Relaxed structures from a DFT study of these cases:
- tricarbonyl(trimethylenemethane)ruthenium adsorbed on chlorinated monoclinic HfO2(-111), with 2.3 terminal Cl and 6.9 bridging Cl per nm²
- the reaction Ru(tmm)(CO)3 → Ru(tmm)(CO)2* + CO (Ru(tmm)(CO)3 = tricarbonyl(trimethylenemethane)ruthenium) on chlorinated monoclinic HfO2(-111), with 2.3 terminal Cl and 6.9 bridging Cl per nm²

They can include metastable forms and reference structures, such as a clean host or a free molecule. Learned potentials proposed many of the starting structures, and made any amorphous part.

A slab (C6Cl24H6Hf36O62Ru), relaxed in r2SCAN+rVV10 with the first 42 atoms held:
135
Lattice="11.8704 0 0 -4.9449 11.0328 0 0 0 32.5" pbc="T T F"
Cl 4.511 2.11 6
Cl -1.092 5.788 6.001
Cl 5.171 9.465 6
Cl -0.351 2.509 6.469
Cl 5.913 6.187 6.468
Cl 0.31 9.863 6.469
Cl 7.944 3.608 6.684
Cl 2.34 7.286 6.684
Cl -3.265 10.963 6.684
Cl 7.888 0.628 6.99
Cl 2.283 4.305 6.99
Cl -3.322 7.982 6.99
O 10.39 0.469 8.192
Hf 9.594 2.335 8.177
O 4.785 4.146 8.191
Hf 3.989 6.012 8.177
O -0.821 7.824 8.192
Hf -1.616 9.69 8.177
Hf 3.752 2.41 8.281
Hf -1.853 6.087 8.281
Hf 4.413 9.765 8.281
O 4.139 0.48 8.472
O -1.466 4.158 8.473
O 4.799 7.835 8.473
Hf 6.124 0.074 8.667
Hf 0.519 3.752 8.666
Hf 6.784 7.429 8.666
O 1.78 2.051 8.759
O 8.045 5.729 8.76
O 2.44 9.406 8.759
Hf 0.452 0.42 8.874
Hf 6.717 4.098 8.874
Hf 1.112 7.775 8.874
O 5.896 2.092 9.122
O 0.29 5.77 9.121
O 6.556 9.447 9.121
O -0.585 2.196 9.509
O 5.681 5.873 9.509
O 0.076 9.551 9.509
O 8.383 2.891 9.671
O 2.777 6.569 9.671
O -2.828 10.246 9.671
O 3.759 2.92 10.389
O -1.844 6.598 10.388
O 4.419 10.278 10.388
O 6.623 0.19 10.748
O 1.019 3.867 10.746
O 7.284 7.546 10.746
O 0.23 0.29 10.985
O 6.495 3.966 10.986
O 0.889 7.644 10.986
Hf 5.438 2.032 11.285
Hf -0.161 5.707 11.277
Hf 6.096 9.39 11.285
O 4.191 0.408 11.453
O -1.412 4.088 11.453
O 4.852 7.765 11.451
Hf -0.272 2.315 11.623
Hf 5.991 5.992 11.622
Hf 0.388 9.671 11.624
Hf 8.528 3.476 11.667
Hf 2.922 7.155 11.669
Hf -2.683 10.832 11.669
O 9.673 1.692 11.828
O 4.067 5.369 11.825
O -1.539 9.045 11.83
Hf 8.429 0.062 11.983
Hf 2.826 3.739 11.984
Hf -2.79 7.42 11.973
O 1.755 1.819 12.299
O 8.022 5.496 12.293
O 2.415 9.176 12.296
O 7.238 1.907 12.518
O 1.634 5.583 12.516
O -3.974 9.266 12.517
O 4.497 2.845 12.884
O -1.106 6.524 12.878
O 5.158 10.203 12.883
O -0.122 2.906 13.642
O 6.147 6.581 13.639
O 0.535 10.257 13.645
O 8.842 3.583 13.75
O 3.242 7.263 13.748
O -2.365 10.935 13.754
O 7.975 0.001 14.147
O -3.232 7.357 14.134
O 2.368 3.679 14.151
Hf 1.549 1.677 14.416
Hf 7.81 5.353 14.409
Hf 2.211 9.034 14.414
O 0.21 0.061 14.517
O 6.474 3.733 14.51
O 0.872 7.415 14.482
Hf 7.732 2.021 14.574
Hf 2.132 5.698 14.578
Hf -3.478 9.377 14.575
O 9.718 1.626 14.809
O 4.119 5.298 14.793
O -1.493 8.971 14.823
Hf -1.093 7.04 14.941
Hf 4.501 3.368 14.996
Hf 5.161 10.727 14.999
O 3.468 1.626 15.11
Hf -1.35 3.445 15.136
O -2.138 5.306 15.096
Hf 4.913 7.121 15.133
O 4.129 8.985 15.107
Hf -0.692 10.796 15.144
Cl 5.987 1.461 16.274
Cl 0.36 5.195 16.275
Cl 6.644 8.822 16.268
Cl 0.326 2.199 16.609
Cl 6.572 5.841 16.605
Cl 0.958 9.504 16.608
Cl 8.591 3.267 16.81
Cl 2.983 6.937 16.788
Cl -2.62 10.619 16.815
Cl -1.981 7.328 17.243
Cl 3.766 3.674 17.279
Cl 4.439 11.026 17.282
H -1.285 4.397 18.729
H 8.451 5.453 19.408
C 0.683 7.683 19.497
C -0.798 4.886 19.566
Ru -1.107 7.125 19.622
O 1.791 7.994 19.573
H 0.209 4.558 19.793
C -1.741 8.816 20.162
C 8.972 5.894 20.251
C -1.621 5.385 20.617
O -2.129 9.825 20.556
H 8.356 6.363 21.007
C -0.914 6.217 21.562
H 0.102 5.949 21.828
H -1.482 6.713 22.34

A slab (C6Cl24H6Hf36O62Ru), relaxed in r2SCAN+rVV10 with the first 42 atoms held:
135
Lattice="11.8704 0 0 -4.9449 11.0328 0 0 0 32.5" pbc="T T F"
Cl 4.511 2.11 6
Cl -1.092 5.788 6.001
Cl 5.171 9.465 6
Cl -0.351 2.509 6.469
Cl 5.913 6.187 6.468
Cl 0.31 9.863 6.469
Cl 7.944 3.608 6.684
Cl 2.34 7.286 6.684
Cl -3.265 10.963 6.684
Cl 7.888 0.628 6.99
Cl 2.283 4.305 6.99
Cl -3.322 7.982 6.99
O 10.39 0.469 8.192
Hf 9.594 2.335 8.177
O 4.785 4.146 8.191
Hf 3.989 6.012 8.177
O -0.821 7.824 8.192
Hf -1.616 9.69 8.177
Hf 3.752 2.41 8.281
Hf -1.853 6.087 8.281
Hf 4.413 9.765 8.281
O 4.139 0.48 8.472
O -1.466 4.158 8.473
O 4.799 7.835 8.473
Hf 6.124 0.074 8.667
Hf 0.519 3.752 8.666
Hf 6.784 7.429 8.666
O 1.78 2.051 8.759
O 8.045 5.729 8.76
O 2.44 9.406 8.759
Hf 0.452 0.42 8.874
Hf 6.717 4.098 8.874
Hf 1.112 7.775 8.874
O 5.896 2.092 9.122
O 0.29 5.77 9.121
O 6.556 9.447 9.121
O -0.585 2.196 9.509
O 5.681 5.873 9.509
O 0.076 9.551 9.509
O 8.383 2.891 9.671
O 2.777 6.569 9.671
O -2.828 10.246 9.671
O 3.759 2.92 10.389
O -1.843 6.598 10.388
O 4.419 10.278 10.388
O 6.623 0.19 10.748
O 1.02 3.868 10.746
O 7.285 7.546 10.746
O 0.23 0.29 10.986
O 6.494 3.966 10.985
O 0.889 7.643 10.986
Hf 5.439 2.032 11.285
Hf -0.161 5.705 11.277
Hf 6.096 9.39 11.284
O 4.852 7.764 11.449
O 4.191 0.408 11.453
O -1.412 4.088 11.45
Hf -0.273 2.315 11.625
Hf 5.99 5.992 11.622
Hf 0.388 9.67 11.624
Hf 8.527 3.477 11.667
Hf 2.923 7.156 11.668
Hf -2.683 10.832 11.669
O 9.673 1.693 11.826
O 4.067 5.37 11.828
O -1.539 9.042 11.832
Hf 8.429 0.064 11.983
Hf 2.826 3.738 11.983
Hf -2.791 7.418 11.972
O 1.756 1.818 12.299
O 8.019 5.498 12.293
O 2.415 9.176 12.295
O 7.241 1.91 12.517
O 1.634 5.585 12.516
O -3.974 9.264 12.516
O 4.498 2.846 12.882
O -1.109 6.512 12.882
O 5.156 10.2 12.883
O -0.122 2.908 13.643
O 6.145 6.587 13.641
O 0.534 10.256 13.644
O 3.244 7.264 13.75
O 8.846 3.592 13.75
O -2.365 10.934 13.752
O 7.973 0.001 14.148
O 2.371 3.68 14.147
O -3.23 7.357 14.132
Hf 1.546 1.677 14.416
Hf 7.808 5.354 14.412
Hf 2.212 9.034 14.412
O 0.21 0.058 14.51
O 6.474 3.735 14.506
O 0.871 7.416 14.493
Hf 7.734 2.022 14.577
Hf 2.133 5.7 14.572
Hf -3.478 9.377 14.573
O 9.722 1.622 14.789
O 4.117 5.302 14.805
O -1.493 8.972 14.827
Hf -1.102 7.036 14.941
Hf 4.501 3.369 14.996
Hf 5.162 10.726 14.997
O 3.468 1.627 15.101
Hf -1.358 3.445 15.139
O -2.154 5.312 15.139
Hf 4.917 7.121 15.14
O 4.13 8.983 15.113
Hf -0.692 10.798 15.141
Cl 5.979 1.471 16.27
Cl 0.365 5.165 16.253
Cl 6.652 8.822 16.275
Cl 0.311 2.182 16.608
Cl 6.582 5.843 16.605
Cl 0.981 9.524 16.608
Cl 8.587 3.237 16.795
Cl 2.98 6.938 16.807
Cl -2.624 10.632 16.811
Cl 3.752 3.669 17.276
Cl -1.827 7.413 17.268
Cl 4.44 11.027 17.281
H 0.374 5.503 19.099
C 8.354 5.286 19.514
O 7.564 4.45 19.587
H 0.329 7.941 19.592
Ru -2.221 6.642 19.654
C -0.368 5.359 19.876
C -3.483 8.008 19.961
H -0.559 4.334 20.17
O 7.632 8.843 20.2
C -0.38 7.735 20.387
C -0.542 6.396 20.838
H -0.59 8.549 21.069
C -1.693 6.21 21.691
H -1.942 5.205 22.01
H -1.949 6.996 22.39

A slab (C6Cl24H6Hf36O62Ru), relaxed in r2SCAN+rVV10 with the first 42 atoms held:
135
Lattice="11.8704 0 0 -4.9449 11.0328 0 0 0 32.5" pbc="T T F"
Cl 4.512 2.11 6
Cl -1.092 5.788 6.001
Cl 5.172 9.465 6
Cl -0.351 2.509 6.469
Cl 5.913 6.187 6.468
Cl 0.31 9.863 6.469
Cl 7.944 3.608 6.684
Cl 2.34 7.286 6.684
Cl -3.265 10.963 6.684
Cl 7.888 0.628 6.99
Cl 2.283 4.305 6.99
Cl -3.322 7.982 6.99
O 10.39 0.469 8.192
Hf 9.594 2.335 8.177
O 4.785 4.146 8.191
Hf 3.989 6.012 8.177
O -0.821 7.824 8.192
Hf -1.616 9.69 8.177
Hf 3.752 2.41 8.281
Hf -1.853 6.087 8.281
Hf 4.412 9.765 8.281
O 4.139 0.48 8.472
O -1.466 4.158 8.473
O 4.799 7.835 8.473
Hf 6.124 0.074 8.667
Hf 0.519 3.752 8.666
Hf 6.784 7.429 8.666
O 1.78 2.051 8.759
O 8.045 5.728 8.76
O 2.44 9.406 8.759
Hf 0.452 0.42 8.874
Hf 6.717 4.098 8.874
Hf 1.112 7.775 8.874
O 5.896 2.092 9.122
O 0.29 5.77 9.121
O 6.556 9.447 9.121
O -0.585 2.196 9.509
O 5.68 5.873 9.509
O 0.076 9.551 9.509
O 8.383 2.891 9.671
O 2.778 6.569 9.671
O -2.828 10.246 9.671
O 3.759 2.921 10.388
O -1.843 6.598 10.388
O 4.418 10.278 10.388
O 6.623 0.19 10.748
O 1.02 3.869 10.746
O 7.284 7.545 10.746
O 0.23 0.29 10.985
O 6.494 3.967 10.985
O 0.889 7.643 10.986
Hf 5.439 2.033 11.284
Hf -0.16 5.705 11.276
Hf 6.095 9.39 11.284
O -1.412 4.088 11.448
O 4.191 0.408 11.452
O 4.852 7.764 11.45
Hf -0.274 2.316 11.624
Hf 5.991 5.992 11.623
Hf 0.387 9.67 11.623
Hf 8.527 3.479 11.668
Hf 2.922 7.155 11.669
Hf -2.683 10.832 11.668
O 9.673 1.693 11.828
O 4.067 5.369 11.828
O -1.539 9.042 11.833
Hf 8.429 0.065 11.982
Hf 2.825 3.739 11.983
Hf -2.791 7.417 11.972
O 1.754 1.819 12.296
O 8.02 5.498 12.293
O 2.416 9.176 12.295
O 7.24 1.911 12.515
O 1.633 5.586 12.517
O -3.975 9.263 12.515
O 4.497 2.845 12.881
O -1.109 6.512 12.882
O 5.156 10.201 12.882
O -0.125 2.913 13.642
O 6.146 6.585 13.643
O 0.533 10.253 13.645
O 8.848 3.593 13.751
O 3.243 7.264 13.751
O -2.363 10.931 13.751
O 7.974 0.003 14.147
O 2.371 3.681 14.146
O -3.229 7.355 14.133
Hf 1.546 1.679 14.413
Hf 7.81 5.353 14.416
Hf 2.214 9.035 14.411
O 0.209 0.057 14.505
O 6.471 3.737 14.501
O 0.872 7.418 14.49
Hf 7.734 2.026 14.575
Hf 2.131 5.7 14.576
Hf -3.48 9.377 14.569
O 9.721 1.626 14.8
O 4.116 5.302 14.806
O -1.497 8.969 14.84
Hf -1.098 7.035 14.94
Hf 4.5 3.37 14.993
Hf 5.162 10.728 14.997
O 3.467 1.627 15.099
Hf -1.352 3.444 15.147
O -2.149 5.311 15.142
Hf 4.916 7.122 15.14
O 4.13 8.985 15.112
Hf -0.694 10.798 15.14
Cl 5.978 1.465 16.264
Cl 0.367 5.184 16.27
Cl 6.652 8.824 16.271
Cl 0.333 2.189 16.59
Cl 6.583 5.846 16.608
Cl 0.98 9.521 16.609
Cl 8.561 3.247 16.789
Cl 2.986 6.939 16.809
Cl -2.623 10.637 16.813
Cl 3.766 3.666 17.278
Cl -1.855 7.411 17.274
Cl 4.451 11.031 17.283
H 0.825 7.701 19.054
O -0.998 3.363 19.158
C -1.265 4.486 19.196
Ru -1.622 6.295 19.525
C 8.4 6.057 19.83
C 0.516 6.961 19.785
H -1.123 9.099 19.758
H 1.221 6.162 19.982
O 7.288 5.905 20.085
C -1.37 8.329 20.481
C -0.392 7.35 20.812
H -2.131 8.578 21.209
C -0.927 6.237 21.562
H -0.274 5.403 21.786
H -1.698 6.434 22.297

A slab (C7Cl24H6Hf36O63Ru), relaxed in r2SCAN+rVV10 with the first 42 atoms held:
137
Lattice="11.8704 0 0 -4.9449 11.0328 0 0 0 32.5" pbc="T T F"
Cl 4.512 2.11 6
Cl -1.092 5.788 6.001
Cl 5.172 9.465 6
Cl -0.351 2.509 6.469
Cl 5.913 6.187 6.468
Cl 0.31 9.863 6.469
Cl 7.944 3.608 6.684
Cl 2.34 7.286 6.684
Cl -3.265 10.963 6.684
Cl 7.888 0.628 6.99
Cl 2.283 4.305 6.99
Cl -3.322 7.982 6.99
O 10.39 0.469 8.192
Hf 9.594 2.335 8.177
O 4.785 4.146 8.191
Hf 3.989 6.012 8.177
O -0.821 7.824 8.192
Hf -1.616 9.69 8.177
Hf 3.752 2.41 8.281
Hf -1.853 6.087 8.281
Hf 4.412 9.765 8.281
O 4.139 0.48 8.472
O -1.466 4.158 8.473
O 4.799 7.835 8.473
Hf 6.124 0.074 8.667
Hf 0.519 3.752 8.666
Hf 6.784 7.429 8.666
O 1.78 2.051 8.759
O 8.045 5.728 8.76
O 2.44 9.406 8.759
Hf 0.452 0.42 8.874
Hf 6.717 4.098 8.874
Hf 1.112 7.775 8.874
O 5.896 2.092 9.122
O 0.29 5.77 9.122
O 6.556 9.447 9.122
O -0.585 2.196 9.509
O 5.68 5.873 9.509
O 0.076 9.551 9.509
O 8.383 2.891 9.671
O 2.778 6.569 9.671
O -2.828 10.246 9.671
O 3.76 2.922 10.389
O -1.845 6.598 10.389
O 4.42 10.276 10.388
O 6.624 0.19 10.747
O 1.019 3.868 10.747
O 7.283 7.544 10.747
O 0.229 0.289 10.985
O 6.495 3.967 10.985
O 0.89 7.643 10.986
Hf 5.438 2.033 11.284
Hf -0.167 5.71 11.285
Hf 6.099 9.387 11.282
O 4.192 0.409 11.449
O -1.414 4.087 11.451
O 4.851 7.764 11.452
Hf -0.273 2.315 11.623
Hf 5.992 5.993 11.623
Hf 0.387 9.67 11.622
Hf 8.528 3.477 11.667
Hf 2.922 7.153 11.668
Hf -2.682 10.832 11.666
O 9.672 1.691 11.829
O 4.067 5.369 11.829
O -1.537 9.046 11.827
Hf 8.428 0.061 11.98
Hf 2.823 3.739 11.983
Hf -2.78 7.416 11.981
O 1.755 1.82 12.294
O 8.02 5.497 12.296
O 2.414 9.174 12.296
O 7.238 1.909 12.516
O 1.633 5.585 12.519
O -3.971 9.262 12.512
O 4.496 2.843 12.885
O -1.108 6.52 12.886
O 5.155 10.196 12.882
O -0.124 2.905 13.642
O 6.141 6.583 13.643
O 0.538 10.261 13.641
O -2.363 10.94 13.746
O 8.846 3.587 13.751
O 3.237 7.262 13.753
O 7.976 0.001 14.144
O 2.369 3.676 14.147
O -3.235 7.356 14.145
Hf 1.548 1.674 14.411
Hf 7.812 5.356 14.412
Hf 2.206 9.032 14.413
O 0.205 0.056 14.495
O 6.473 3.738 14.505
O 0.867 7.411 14.511
Hf 7.731 2.023 14.57
Hf 2.124 5.698 14.575
Hf -3.478 9.377 14.567
O 9.715 1.623 14.811
O 4.11 5.298 14.81
O -1.491 8.977 14.806
Hf 4.501 3.367 14.992
Hf -1.105 7.046 14.995
Hf 5.159 10.724 14.986
O 3.464 1.627 15.116
Hf -1.354 3.444 15.137
O -2.144 5.308 15.12
Hf 4.909 7.12 15.137
O 4.122 8.984 15.115
Hf -0.69 10.798 15.137
Cl 5.988 1.47 16.261
Cl 0.378 5.142 16.271
Cl 6.643 8.823 16.263
Cl 0.307 2.156 16.598
Cl 6.577 5.845 16.607
Cl 0.974 9.526 16.606
Cl 8.591 3.259 16.812
Cl 2.985 6.935 16.814
Cl -2.643 10.617 16.781
Cl 3.781 3.666 17.289
Cl -1.833 7.355 17.291
Cl 4.443 11.018 17.289
O 4.469 0.678 19.029
H 11.641 0.197 19.339
O 0.954 3.806 19.318
H -3.785 10.024 19.302
C 3.55 0.949 19.658
C 1.382 2.87 19.819
C -4.305 10.812 19.833
Ru 2.017 1.314 20.737
H -2.456 9.588 21.306
C -4.242 10.819 21.261
H 11.123 1.386 21.452
C -2.996 10.381 21.809
C 0.133 0.934 21.892
C 2.947 2.273 22.104
H -2.838 10.462 22.877
H 0.245 1.051 22.963
O 3.487 2.82 22.951
